Sc4RhTe (space group Pnma) by Meep, on r2SCAN+rVV10 → 193 nm extinction ratio as a wire-grid polarizer 17.3 dB, wire-grid transmittance T at λ = 193 nm 29 %
Ca3Zn2Ge3 (space group Cmcm) by Meep, on r2SCAN → 193 nm extinction ratio as a wire-grid polarizer 11.0 dB, wire-grid transmittance T at λ = 193 nm 25 %
rhombohedral As by Meep, on r2SCAN+D4 → 193 nm extinction ratio as a wire-grid polarizer 14.3 dB, wire-grid transmittance T at λ = 193 nm 34 %
CaY4Hg2Te2 (space group Cmce) by Meep, on r2SCAN+rVV10 → 193 nm extinction ratio as a wire-grid polarizer 19.2 dB, wire-grid transmittance T at λ = 193 nm 28 %
LiMg6Rh (space group I4/mmm) by Meep, on r2SCAN → 193 nm extinction ratio as a wire-grid polarizer -0.3 dB, wire-grid transmittance T at λ = 193 nm 17 %
GeAs2Te4 (space group R-3m, No. 166) by Meep, on r2SCAN with the gap of HSE06 → 193 nm extinction ratio as a wire-grid polarizer 12.9 dB, wire-grid transmittance T at λ = 193 nm 24 %
Rb-Mg-Bi compound RbMg4Bi3 (space group P4/mmm, No. 123) by Meep, on r2SCAN with the gap of HSE06 → 193 nm extinction ratio as a wire-grid polarizer 7.4 dB, wire-grid transmittance T at λ = 193 nm 25 %
Tb-Ir-Ag compound Tb4IrAg (space group F-43m, No. 216), gap: HSE06, wavelength: 193, period: 100, width: 30, height: 150 by Meep, on r2SCAN → 193 nm extinction ratio as a wire-grid polarizer 13.9 dB, wire-grid transmittance T at λ = 193 nm 25 %
Tb-Mg-Co compound Tb2Mg3Co2 (space group Cmmm, No. 65) by Meep, on r2SCAN → 193 nm extinction ratio as a wire-grid polarizer 4.4 dB, wire-grid transmittance T at λ = 193 nm 20 %
HgBiAs (mercury bismuth arsenide) (space group Cm, No. 8) by Meep, on r2SCAN → 193 nm extinction ratio as a wire-grid polarizer 5.4 dB, wire-grid transmittance T at λ = 193 nm 22 %
Th3OsSe2 (thorium osmium selenide) (space group C2/m, No. 12) by Meep, on r2SCAN → 193 nm extinction ratio as a wire-grid polarizer 21.7 dB, wire-grid transmittance T at λ = 193 nm 33 %
Sc3InO2 (scandium indium oxide) (space group Pmmn, No. 59) by Meep, on r2SCAN → 193 nm extinction ratio as a wire-grid polarizer 10.0 dB, wire-grid transmittance T at λ = 193 nm 23 %